Simulation summary

crystal, symmetry, case, functional, remark, formation energy [eV]
CuK4RbSb2, R-3m, "neutral interstitial O, 32-atom host supercell, chemical potentials taken from the elemental phases", GGA-PBEsol, -, -2.33
Cd4S3Te, P-4m2, "neutral Te-site vacancy, 32-atom host supercell, chemical potentials taken from the elemental phases", SG4, -, 2.26
Ru2Ba3LiO9, P-3m1, "neutral O-site vacancy (next to 2 Ru), 30-atom host supercell, chemical potentials taken from the elemental phases", HSE06 hybrid DFT, doubtful: it includes the strain energy of another functional's geometry, 1.90
TlCdZrF7, Cmcm, "neutral Tl vacancy, 40-atom cell, from the pure elements", SevenNet-l3i5 (machine-learned potential), -, 2.35
VKCl6, F-43m, "neutral vanadium-site vacancy, 32-atom host supercell, chemical potentials taken from the elemental phases", GGA-PBEsol, -, 5.89
TiPd5Si, P4/mmm, "neutral Pd interstitial, 28-atom cell, from the pure elements", r2SCAN+SOC, doubtful: it includes the strain energy of another functional's geometry, 1.39
In3Se2, Fdd2, "neutral antisite Se on the In sublattice (5-fold site), 30-atom simulation cell, In-rich chemical potentials", HSE06 hybrid DFT, doubtful: it includes the strain energy of another functional's geometry, 0.74
CuRh5Ti4, P4/mmm, "neutral Rh-site vacancy (site 1 of 3), 40-atom host supercell, chemical potentials taken from the elemental phases", r2SCAN+SOC, doubtful: it includes the strain energy of another functional's geometry, 2.09
GaPtV6, Pm-3, "neutral Pt-site vacancy, 32-atom host supercell, chemical potentials taken from the elemental phases", r2SCAN+D3(BJ)-ATM, -, 5.38
Pb5S2Se3, C2/m, "neutral Pb-site vacancy (next to 3 S and 3 Se), 30-atom host supercell, chemical potentials taken from the elemental phases", r2SCAN meta-GGA, -, 2.47
RhMgSr2O6, I4/m, "neutral O-site vacancy (4-fold site), 30-atom host supercell, chemical potentials taken from the elemental phases", SevenNet-0 (machine-learned potential), not the ground state, 0.48
In2TeS4, I4/m, "neutral S vacancy, 28-atom cell, from the pure elements", GGA-PBEsol, -, 1.48